DFT results

AgCuAl2O4 in P-6m2 | SevenNet-l3i5 (machine-learned potential) | lowest optical phonon at the zone centre (negative if imaginary): 53.73 cm⁻¹
beta-Sn3N4 in P63/m | DFT (PBEsol) | lowest optical phonon at the zone centre (negative if imaginary): 35.40 cm⁻¹
Bi2InSbTe6 in Pm | PET-OMAD-S+D3(BJ) (machine-learned potential) | lowest optical phonon at the zone centre (negative if imaginary): 41.88 cm⁻¹
ScVSi4 in F222 | PET-OMat-S (machine-learned potential) | lowest optical phonon at the zone centre (negative if imaginary): 151.8 cm⁻¹
Fe2CoPd in P4/mmm | DFT (PBE) | lowest optical phonon at the zone centre (negative if imaginary): 111.9 cm⁻¹
ZrTiNb2N4 in C2/m | PET-MAD-S 1.6 (machine-learned potential) | lowest optical phonon at the zone centre (negative if imaginary): 59.25 cm⁻¹
TaMoN2 in Imm2 | MACE-MPA-0 (machine-learned potential) | lowest optical phonon at the zone centre (negative if imaginary): 101.4 cm⁻¹
Sb4SSe2Te3 in Cm | PET-MAD-S 1.6+D3(BJ) (machine-learned potential) | lowest optical phonon at the zone centre (negative if imaginary): 41.93 cm⁻¹
InGaSe2 in P63mc | PBE+D3(BJ) | lowest optical phonon at the zone centre (negative if imaginary): 18.18 cm⁻¹
Hf4ZrSe10 in C2/m | PET-OMAD-S+D3(BJ) (machine-learned potential) | lowest optical phonon at the zone centre (negative if imaginary): 38.39 cm⁻¹
CaCuAlSb2 in P3m1 | MACE-MPA-0 (machine-learned potential) | lowest optical phonon at the zone centre (negative if imaginary): 45.33 cm⁻¹
W2GeSi3 in Amm2 | PET-MAD-S 1.6 (machine-learned potential) | lowest optical phonon at the zone centre (negative if imaginary): 154.0 cm⁻¹
Ni2GeSi in Pmn2_1 | PET-OMat-S (machine-learned potential) | lowest optical phonon at the zone centre (negative if imaginary): 122.4 cm⁻¹
Rh2Cu3Al5 in Cm | MACE-MPA-0 (machine-learned potential) | lowest optical phonon at the zone centre (negative if imaginary): 87.80 cm⁻¹
ZrSn2PtSe8 in P2/m | PBE+D3(BJ) | lowest optical phonon at the zone centre (negative if imaginary): -91.27 cm⁻¹
HfWO4 in Cmmm | DFT (PBEsol) | lowest optical phonon at the zone centre (negative if imaginary): -139.8 cm⁻¹
FeCu4Al5 in C2/m | EAM (force field) (remark: doubtful: it relaxed to a cell whose proportions differ from the given one's by over 8%) | lowest optical phonon at the zone centre (negative if imaginary): -47.62 cm⁻¹
NbW3 in Cmmm | PET-MAD-S 1.6 (machine-learned potential) | lowest optical phonon at the zone centre (negative if imaginary): 87.03 cm⁻¹
GeSSe in P3m1 | DFT-LDA | lowest optical phonon at the zone centre (negative if imaginary): 137.7 cm⁻¹
Hg2Zn3SeTe4 in Imm2 | SevenNet-0 (machine-learned potential) | lowest optical phonon at the zone centre (negative if imaginary): 16.39 cm⁻¹
Y2Sc3AlN6 in C2/m | r2SCAN meta-GGA | lowest optical phonon at the zone centre (negative if imaginary): -107.5 cm⁻¹
WMoSi4 in C2/m | SevenNet-0 (machine-learned potential) | lowest optical phonon at the zone centre (negative if imaginary): 78.19 cm⁻¹
PbSnSSe in P3m1 | PET-OMAD-S (machine-learned potential) | lowest optical phonon at the zone centre (negative if imaginary): 37.42 cm⁻¹
CoNi2Cu in P4mm | DFT (PBE) | lowest optical phonon at the zone centre (negative if imaginary): 138.7 cm⁻¹
In3Ga2PAs4 in Imm2 | DFT (PBE) | lowest optical phonon at the zone centre (negative if imaginary): 44.09 cm⁻¹
Ca4PAsI2 in C2/m | DFT (PBE) | lowest optical phonon at the zone centre (negative if imaginary): 51.80 cm⁻¹
GeSb2Se2Te2 in R-3m | DFT-LDA | lowest optical phonon at the zone centre (negative if imaginary): 32.13 cm⁻¹
RuNiSi2 in P2_1 | DFT (PBEsol) | lowest optical phonon at the zone centre (negative if imaginary): 144.6 cm⁻¹
CsRbCu2O4 in Amm2 | SevenNet-0 (machine-learned potential) | lowest optical phonon at the zone centre (negative if imaginary): 56.38 cm⁻¹
CdHgSSe in P3m1 | DFT (PBE) | lowest optical phonon at the zone centre (negative if imaginary): 26.68 cm⁻¹
Mg3H2Cl4 in I4/mmm | PET-OMat-S (machine-learned potential) | lowest optical phonon at the zone centre (negative if imaginary): 49.84 cm⁻¹
Ti2Sn3S10 in C2/m | MACE-MPA-0+D3(BJ) (machine-learned potential) | lowest optical phonon at the zone centre (negative if imaginary): 55.76 cm⁻¹